Simulation summary

With DFT-PBEsol, we obtain for AuInS2 (#84) (remark: doubtful: it relaxed to a cell whose proportions differ from the given one's by over 8%) a hole effective mass m_h* harmonically averaged over directions of 0.942 mₑ.